Computed values

PBEsol+SOC predicts that intermetallic Sc2Ru3Al (space group Cmmm, #65) has a density of states within about 0.2 eV of the Fermi level of 0.879 states/eV per atom. GGA-PBEsol gives a (010) film of MgIn3Sn2 (about 14 Å thick (on the ordered crystal's own axes), with Ga for the outermost Sn) (remark: doubtful) a density of states within about 0.2 eV of the Fermi level of 0.494 states/eV per atom. GGA-PBEsol predicts that the (010) surface plane of yttrium palladium selenide (Y7Pd2Se2) (space group Imm2, #44) (slab thickness = 15.2 Å) has a density of states within about 0.2 eV of the Fermi level of 1.089 states/eV per atom. r2SCAN+rVV10 predicts that Ta6Mo (space group R-3) has a density of states within about 0.2 eV of the Fermi level of 1.035 states/eV per atom. BEEF-vdW gives the (110) surface of YSc4Pd5 (space group P4/mmm) (9.4 Å film) (remark: doubtful) a density of states within about 0.2 eV of the Fermi level of 0.755 states/eV per atom. r²SCAN gives a slab model of the (10-10) surface of intermetallic Ti4Nb3Pt2 (approximately 8 Å thick, indexed in the unit cell of the ordered structure) a density of states within about 0.2 eV of the Fermi level of 0.827 states/eV per atom. r²SCAN predicts that ScRhCuSi2 (space group I-4m2) has a density of states within about 0.2 eV of the Fermi level of 0.593 states/eV per atom. r²SCAN gives the (0001) surface of Ir (space group P63/mmc) (15.5 Å film) a density of states within about 0.2 eV of the Fermi level of 1.219 states/eV per atom. AM05 gives the (100) surface of FePtCu (space group Imm2) (4.0 Å film) a density of states within about 0.2 eV of the Fermi level of 0.925 states/eV per atom, a spin polarisation near the Fermi level of -65.40 % and a largest spin moment on one atom of 3.146 μB. BEEF-vdW predicts that the (110) surface of Ta5Mo4Ni (space group P4/mmm) (4.5 Å film) has a density of states within about 0.2 eV of the Fermi level of 1.115 states/eV per atom. GGA-PBEsol gives the (001) surface of MoSn2O6 (space group P42/mnm) (4.9 Å film) a density of states within about 0.2 eV of the Fermi level of 0.382 states/eV per atom and a largest spin moment on one atom of 0.000 μB. LDA predicts that the (10-10) surface plane of kotulskite (PdTe) (slab thickness = 14.4 Å) has a density of states within about 0.2 eV of the Fermi level of 0.500 states/eV per atom. HSE gives a slab model of the (001) surface of intermetallic CaPd2Sn (approximately 11 Å thick, indexed in the unit cell of the ordered structure) a density of states within about 0.2 eV of the Fermi level of 0.299 states/eV per atom. GGA-PBEsol gives the intermetallic U2Ni2Sn (100) surface (space group P4/mbm, #127) (slab thickness = 6.7 Å) a density of states within about 0.2 eV of the Fermi level of 2.112 states/eV per atom, a spin polarisation near the Fermi level of 42.78 % and a largest spin moment on one atom of 1.121 μB. r2SCAN+SOC predicts that the intermetallic SrRuIrGa2 (100) surface (space group I-4m2, #119) (slab thickness = 6.4 Å) has a density of states within about 0.2 eV of the Fermi level of 0.718 states/eV per atom. GGA-PBEsol gives the intermetallic Y5Sc4In4 (101) surface (space group I4/m, #87) (slab thickness = 8.8 Å) a density of states within about 0.2 eV of the Fermi level of 1.523 states/eV per atom. r²SCAN predicts that the intermetallic Mg4IrPtIn2 (11-20) surface (space group P-6m2, #187) (slab thickness = 11.5 Å) has a density of states within about 0.2 eV of the Fermi level of 0.536 states/eV per atom. GGA-PBEsol gives the intermetallic BaCo2Ga5 (010) surface (space group Immm, #71) (slab thickness = 13.7 Å) a density of states within about 0.2 eV of the Fermi level of 0.605 states/eV per atom. GGA-PBEsol predicts that a slab model of the (010) surface of ruthenium tin selenide (RuSnSe) (around 9 Å in thickness, indices relative to the ordered structure's axes, outermost Se exchanged for Te) has a density of states within about 0.2 eV of the Fermi level of 0.660 states/eV per atom. HSE12s predicts that scandium hafnium nitride (Sc2Hf3N4) (space group P-3m1, #164) has a density of states within about 0.2 eV of the Fermi level of 0.235 states/eV per atom. GGA-PBEsol predicts that the intermetallic PtAg (010) surface (space group Pmmn, #59) (slab thickness = 9.4 Å) (remark: doubtful: the cells may differ in a second way, such as a distortion that only some of them made, so their differences needn't come from the stated change) has a density of states within about 0.2 eV of the Fermi level of 0.608 states/eV per atom. LDA gives a slab model of the (010) surface of intermetallic VMo2 (slab thickness ca. 11 Å, Miller indices {110} referred to the underlying cubic lattice) a density of states within about 0.2 eV of the Fermi level of 0.886 states/eV per atom. r²SCAN predicts that intermetallic Zr3Co2PdAl3 (space group P-62m, #189) has a density of states within about 0.2 eV of the Fermi level of 0.508 states/eV per atom. r²SCAN gives the Y3Sb2S (10-10) surface (space group P-3m1, #164) (slab thickness = 10.8 Å) a density of states within about 0.2 eV of the Fermi level of 0.580 states/eV per atom. r²SCAN predicts that intermetallic Pt4PdNi5 (space group P4/mmm, #123) has a density of states within about 0.2 eV of the Fermi level of 1.041 states/eV per atom, a spin polarisation near the Fermi level of -66.42 % and a largest spin moment on one atom of 0.953 μB. MS1 predicts that Ti2NbIn (space group P4/mmm) has a density of states within about 0.2 eV of the Fermi level of 0.978 states/eV per atom and a mean Fermi velocity of 3.361 10⁵ m/s. LDA predicts that the (110) surface of MgScZnIn (space group F-43m) (21.6 Å film) (remark: doubtful) has a density of states within about 0.2 eV of the Fermi level of 0.404 states/eV per atom. HSEsol predicts that the (110) surface plane of strontium lanthanum selenide (SrLa4Se5) (space group I4/mmm, #139) (slab thickness = 6.0 Å) has a density of states within about 0.2 eV of the Fermi level of 0.373 states/eV per atom. HSE gives Pt3GeBi5 (space group P31m, #157) (remark: doubtful) a density of states within about 0.2 eV of the Fermi level of 0.428 states/eV per atom. HSE predicts that the intermetallic Ti2Pd3 (100) surface (space group Cmcm, #63) (slab thickness = 7.0 Å) has a density of states within about 0.2 eV of the Fermi level of 0.703 states/eV per atom. HSE predicts that the (001) surface plane of hafnium chromium nitride (Hf2CrN3) (space group Immm, #71) (slab thickness = 9.2 Å) has a density of states within about 0.2 eV of the Fermi level of 0.204 states/eV per atom, a spin polarisation near the Fermi level of 20.15 % and a largest spin moment on one atom of 2.707 μB. r²SCAN predicts that intermetallic LaAg3Al (space group I4mm, #107) has a density of states within about 0.2 eV of the Fermi level of 0.744 states/eV per atom.